Simulation summary

PdPt₂Ca₄ in R-3m by GGA-PBEsol (remark: without LO-TO splitting) → top zone-centre optical mode 229 1/cm
ZrSc₂S in C2/m by r2SCAN meta-GGA → crystal density 4.120 g/cm3, average nearest-neighbour interatomic distance 2.510 Å, mean interatomic distance between sulfur and its 6 nearest neighbouring atoms 2.518 Å
PNF₂ in Cmc2₁, substitutional germanium impurity at the nitrogen site (Ge_N), 1-in-8 replacement by HSE06+D3(BJ) → substitution energy E_sub 3.86 eV
AgPtO₂ in P2/m by r2SCAN meta-GGA → mean interatomic distance between platinum and its 4 nearest neighbouring atoms 2.029 Å
VW in Fd-3m, (001) surface, 12.2 Å film by GGA-PBEsol → net magnetic moment μ 0.27 μB/atom
Pt₄HfS₂Se₈ in Cm, 2D form, 2-layer-thick film by HSEsol (remark: doubtful) → E_vac − E_VBM 5.67 eV
Bi₂AsS in R-3m, (11-20) surface plane, slab thickness = 6.0 Å by HSE06 hybrid DFT → vacuum work function 4.49 eV
Mg3Y3AgZn2 in P31m by BEEF-vdW → near-Fermi-level density of states (DOS, window half-width ≈ 0.4 eV) 0.874 states/eV per atom
Cu₄Ga₃YO₈ in C2/m by SevenNet-l3i5 (machine-learned potential) → polycrystalline transverse sound velocity 2.824 km/s, θ_D from the mean sound velocity 408.7 K
VYOSe₂ in C2/m by GGA-PBEsol → near-Fermi-level density of states (DOS, window half-width ≈ 0.4 eV) 0.586 states/eV per atom, DOS spin polarization near E_F 92.45 %, largest atomic spin magnetic moment 1.752 μB
Co3PtNi3 in P63/m, (0001) surface, 6.1 Å film by HSEsol → net magnetic moment μ 1.35 μB/atom
ZrHf₅N₆ in R32, neutral zirconium monovacancy (V_Zr), cell size N_atoms = 48 by HSE06 hybrid DFT → near-Fermi-level density of states (DOS, window half-width ≈ 0.4 eV) 0.199 states/eV per atom
SnRhLu in P31m, substitutional silver impurity at the rhodium site (Ag_Rh) (next to 6 Lu and 3 Sn), 1-in-9 replacement by GGA-PBEsol (remark: doubtful) → substitution energy E_sub 0.77 eV
Nb₃B₄ in Immm, (100) surface plane, slab thickness = 4.7 Å by r2SCAN meta-GGA → average nearest-neighbour interatomic distance 2.028 Å, slab thickness d between the centres of the outermost atoms 3.038 Å, smallest interatomic separation 1.752 Å
ZnCdSn2As4 in I-4 by rev-vdW-DF2 → formation energy per atom -0.11 eV/atom
MoNbSi in Pnma, (001) surface plane, slab thickness = 16.1 Å by r²SCAN+rVV10 → surface energy 2.83 J/m^2